{"formula": "K2Fe(CO3)2", "sg": "C2/m", "xc": "HSE06 hybrid DFT", "theoretical least direct gap [eV]": 3.91}
{"formula": "RaBi2F12", "sg": "P1", "xc": "HSE06 hybrid DFT", "theoretical least direct gap [eV]": 4.71, "theoretical band gap with spin-orbit coupling [eV]": 4.71, "theoretical least direct gap with spin-orbit coupling [eV]": 4.75}
{"formula": "AmZrF6", "sg": "Cmme", "xc": "HSE06 hybrid DFT", "theoretical least direct gap [eV]": 2.15}
{"formula": "Fr4HfPo4", "sg": "I-42m", "xc": "r²SCAN+rVV10", "theoretical least direct gap [eV]": 2.10, "theoretical band gap with spin-orbit coupling [eV]": 1.47, "theoretical least direct gap with spin-orbit coupling [eV]": 1.61}
{"formula": "SrBiO2Br", "sg": "Cmcm", "xc": "HSE06 hybrid DFT", "theoretical least direct gap [eV]": 4.51, "theoretical band gap with spin-orbit coupling [eV]": 4.04, "theoretical least direct gap with spin-orbit coupling [eV]": 4.18}
{"formula": "TiO2", "sg": "Pbcn", "experimental value": "TiO2 (anatase, I41/amd): smallest direct gap = 3.5 eV; TiO2 (phase not stated): band gap = 3.05 eV (at T above 800 K)", "xc": "HSE06 hybrid DFT", "theoretical least direct gap [eV]": 3.70, "theoretical band gap with spin-orbit coupling [eV]": 3.70}
{"formula": "Ba3P2", "sg": "Ia-3", "xc": "r²SCAN+rVV10", "theoretical least direct gap [eV]": 1.20}
{"formula": "Ag2Ni(BO3)2", "sg": "C2/m", "xc": "r²SCAN+U", "theoretical least direct gap [eV]": 0.41}